DFT results

Mg8RhPd2 (C2/m) was studied in r2SCAN, where its Rh 4d PDOS per atom integrated over occupied states equals 9.0, its band center ε_4d − EF of occupied Rh states equals -2.06 eV, its Pd 4d PDOS per atom integrated over occupied states equals 9.7 and its band center ε_4d − EF of occupied Pd states equals -3.28 eV.